Calculated properties

| formula | symmetry | theory | result |
|---|---|---|---|
| SmPmTl2Se4 | P2/m, No. 10 | r2SCAN+rVV10 | shortest Sm–Se bond length 2.93 angstrom; shortest Pm–Se bond length 2.94 angstrom; shortest Tl–Se bond length 3.29 angstrom |
| BiSnMg2 | P4/mmm, No. 123 | r2SCAN+rVV10 | compression modulus 50 GPa |